* Au3AsSe3 (R3c): r²SCAN electronic contribution to the dielectric constant 11.03
* TlLaSnCl<sub>6</sub> (P3): r²SCAN electronic contribution to the dielectric constant 4.36
* Cs2Li2TiO4 (P-1): HSE06 electronic contribution to the dielectric constant 2.98, min ω<sub>opt</sub>(Γ) 47 1/cm, wavenumber of the highest vibrational mode at the Brillouin zone center with TO–LO splitting 811 1/cm
* SrZn<sub>2</sub>As<sub>2</sub> (P-3m1): r²SCAN electronic contribution to the dielectric constant 10.78, wavenumber of the softest optical phonon 66 1/cm, wavenumber of the highest vibrational mode at the Brillouin zone center with TO–LO splitting 228 1/cm, in-phase vibration frequency of Sr and its periodic replicas 117 1/cm
* Mg2NbN3 (P-1): r²SCAN electronic contribution to the dielectric constant 7.90, min ω<sub>opt</sub>(Γ) 112 1/cm, wavenumber of the highest vibrational mode at the Brillouin zone center with TO–LO splitting 759 1/cm, mean infrared-active phonon frequency 177 1/cm
* Re<sub>2</sub>O<sub>5</sub>(SO<sub>4</sub>)<sub>2</sub> (Pbcm): r²SCAN electronic contribution to the dielectric constant 3.57
* lithium tetrafluoroaluminate (P3<sub>1</sub>21): r²SCAN electronic contribution to the dielectric constant 1.71
* SrLa<sub>2</sub>Ga<sub>2</sub>O<sub>7</sub> (I4/mmm): r²SCAN electronic contribution to the dielectric constant 4.31, wavenumber of the softest optical phonon 79 1/cm, wavenumber of the highest vibrational mode at the Brillouin zone center with TO–LO splitting 745 1/cm
* Li<sub>3</sub>InP<sub>2</sub> (I-42d): r²SCAN electronic contribution to the dielectric constant 7.50, min ω<sub>opt</sub>(Γ) 99 1/cm, wavenumber of the highest vibrational mode at the Brillouin zone center with TO–LO splitting 417 1/cm
* BiTiSbO<sub>6</sub> (P-31c): HSE06 electronic contribution to the dielectric constant 4.95, min ω<sub>opt</sub>(Γ) -35 1/cm, wavenumber of the highest vibrational mode at the Brillouin zone center with TO–LO splitting 726 1/cm
* Li<sub>3</sub>In<sub>3</sub>Mo<sub>2</sub>O<sub>12</sub> (R3): r²SCAN electronic contribution to the dielectric constant 5.08, min ω<sub>opt</sub>(Γ) 103 1/cm, wavenumber of the highest vibrational mode at the Brillouin zone center with TO–LO splitting 863 1/cm
* Mo3O9·H2O (P1): r²SCAN electronic contribution to the dielectric constant 4.99, min ω<sub>opt</sub>(Γ) 51 1/cm, wavenumber of the highest vibrational mode at the Brillouin zone center with TO–LO splitting 3762 1/cm, max. principal BEC of Mo 10.61 e, greatest of the three principal refractive indices 2.37